Simulation summary

Compound & Case & Theory & Remark & Anisotropic ¹⁹³Ir hyperfine constant b (A∥ = a + 2b) [MHz] \\
\hline
wurtzite AlN & Ir$_\text{Al}$, charge -2, spin 1, about C3v symmetry, nucleus: Ir with 4 N at 2.03 to 2.25 Å, part of the defect and with the most spin & r2SCAN on HSE06 geometries & transition-metal guests' couplings missed their lab check; the orbital term is left out, and may be large; the isotropic part lacks core polarization; in a test radical the isotropic part was over 25% off the all-electron value & -5.09 \\
baddeleyite-type HfO$_2$ & Ir$_\text{i}$, charge 0, spin 1/2, about C1 symmetry, nucleus: Ir with 4 O at 2.07 to 2.47 Å and 4 Hf at 2.51 to 2.83 Å, part of the defect and with the most spin & PBEsol on HSE06 geometries & transition-metal guests' couplings missed their lab check; this charge is never the stable one; the orbital term is left out, and may be large; the isotropic part lacks core polarization & -13.7 \\